Computed values

Task: estimate the r2SCAN+rVV10 result for La₇ReCl₁₂ [No. 148].
Answer: computed smallest direct band-gap energy E_g,dir 0.38 eV and computed E_gap with SO coupling 0.35 eV

Q: What does r2SCAN+U give for a random alloy of Fe1.5In0.5O3 [R-3c]?
A: The net spin moment m_s is 0.00 μB/atom.

Task: estimate the r2SCAN with HSE06 band edges result for Nb on Hf's site in Sr7Hf(BO3)6 [R-3].
Answer: (+/0) defect level above the top of the valence band 3.51 eV, (+/0) defect level below the bottom of the conduction band 2.61 eV, (0/−) defect level above the top of the valence band 4.42 eV, (0/−) defect level below the bottom of the conduction band 1.71 eV, (−/2−) defect level above the top of the valence band 5.24 eV and (−/2−) defect level below the bottom of the conduction band 0.88 eV

Task: estimate the r²SCAN result for Ni₃Au₂Ga₂ [No. 166].
Answer: electric field gradient V_zz at Au -9.58 ×10²¹ V/m², asymmetry parameter of the electric field gradient at Au 0.00, magnitude of e²qQ/h at the Au site 127 MHz and maximum gold nuclear quadrupole resonance (NQR) frequency 63.4 MHz

Task: estimate the r2SCAN + SOC result for WMo₆Cr [No. 123].
Answer: tungsten orbital moment m_orb for S ∥ c -0.003 Bohr magnetons and μ_orb of W (spins ∥ a) -0.008 Bohr magnetons

Q: What does r2SCAN + SOC give for PbCl2-type ThS₂?
A: The thermoelectric power of the undoped crystal at 900 K is -7 μV/K.

Task: estimate the HSE06 + SOC result for BeAs₂ [No. 14].
Answer: intrinsic carrier concentration at 600 K 1.4e+14 cm^-3

Task: estimate the HSE06 result for Ba₃LaRh₂O₉ [No. 164].
Answer: computed smallest direct band-gap energy E_g,dir 0.63 eV